Computed values

C22H14N4O4 (P-1) by r²SCAN+rVV10 → electrons per atom (filled shells, C 2p) 2.7, band centre from the valence band top (filled shells, C 2p) -5.41 eV, electrons per atom (filled shells, H 1s) 0.6, band centre from the valence band top (filled shells, H 1s) -6.98 eV, electrons per atom (filled shells, O 2p) 4.4, band centre from the valence band top (filled shells, O 2p) -4.36 eV